Compound & Space group & Case & Method & Density of states within about 0.4 eV of the Fermi energy [states/eV per atom] \\
\hline
In$_3$S$_4$ & I4$_1$/amd & $\mathrm{Cd_{In}}$ center (6-fold site), 1 of 12 replaced & hybrid DFT (HSE06) & 0.242 \\
SrRu$_2$IrGa$_4$ & R$\bar{3}$m & $\mathrm{Pt_{Ir}}$ center, 1 of 4 replaced & HSE12s & 0.408 \\